At the WC level, Hf2Ge in I4/mcm (+3% uniaxial strain along [100]) (remark: doubtful) shows a DOS near EF (about ±0.2 eV) of 0.376 states/eV per atom.
According to LDA, Cu2AuSn2 in P3m1 (at 3 GPa) has a DOS near EF (about ±0.2 eV) of 0.380 states/eV per atom.
At the r²SCAN level, Ir3Mo in P63/mmc (+1.5% biaxial strain in the (0001) plane) shows a DOS near EF (about ±0.2 eV) of 0.597 states/eV per atom, a strain energy Es of 13.39 meV per atom and a mean in-plane stress σ∥ (positive = tensile) of 9.803 GPa.
According to r2SCAN+D3(BJ), AuLuSi in P63/mmc (on the lattice of LaAuSi) has a DOS near EF (about ±0.2 eV) of 0.414 states/eV per atom.
According to rev-vdW-DF2, MoV in Imma has a DOS near EF (about ±0.2 eV) of 0.731 states/eV per atom and an average vF of 5.021 10⁵ m/s.
At the WC level, Mg2HfZn3 in P4/mmm shows a DOS near EF (about ±0.2 eV) of 0.391 states/eV per atom.
According to HSE06, InMgNb4Hf4 in Cmmm has a DOS near EF (about ±0.2 eV) of 0.719 states/eV per atom.
At the r2SCAN-L level, epsilon-iron shows a DOS near EF (about ±0.2 eV) of 1.258 states/eV per atom and an average vF of 3.597 10⁵ m/s.